Simulation summary

crystal	case	theory	remark	result
P63mc 4H-SiC with 2.08% Sb occupancy of the C sublattice (1.0×10²¹ cm⁻³)	neutral dopant in a periodic supercell, hexagonal site with 4 Si neighbors, undoped r2SCAN lattice parameters, 3m site symmetry, without SOC	r²SCAN	not checked against measurements; another form is close in energy, and other methods may prefer it	doping shift ΔE$_{v}$ of the lowest-energy component of the split VB edge -0.354 eV; VBM spectral weight (lowest split component) 32 %; energy shift upon doping of the second-lowest component of the split valence band maximum 0.249 eV; SW of the 2nd-lowest VBM sublevel 62 %
amorphous gallium-zinc oxide (1:2 Ga:Zn)	Zn atom (neighbours O at 1.93, 1.97 and 2.02 Å; H at 2.25 Å; nearest metal Zn at 2.89 Å; 2.18 Å from the defect) at an O vacancy holding one H (charge 0; as H on metal; the missing O was bonded to 1 Ga and 3 Zn; nearest metals Ga at 1.8 Å, Zn at 2.1 Å, Zn at 2.2 Å, Zn at 3.0 Å and Ga at 3.3 Å)	LAK on r²SCAN geometries	not checked against measurements; a learned potential made the glass; the isotropic part lacks core polarization; this form is never the stable one in HSE06	A$_{iso}$(⁶⁷Zn) 66.6 MHz; smallest-magnitude principal value of the ⁶⁷Zn hyperfine tensor 60.6 MHz; ⁶⁷Zn hyperfine principal value (intermediate in magnitude) 66.0 MHz; ⁶⁷Zn hyperfine principal value (largest in magnitude) 73.2 MHz